a-InGaZnO<sub>4</sub> model prepared by cooling at 270 K/ps, Ga atom (bonded to 4 O; 2.96 Å from the defect) at an O vacancy holding one H (charge +1; as H on metal; the missing O was bonded to 2 In and 1 Zn; nearest metals Zn at 1.9 Å, In at 2.1 Å, In at 2.3 Å, Ga at 3.2 Å and Ga at 3.3 Å) by LAK on r²SCAN geometries (remark: such values missed their lab check; a learned potential made the glass) -> C_Q(⁷¹Ga) -14.0 MHz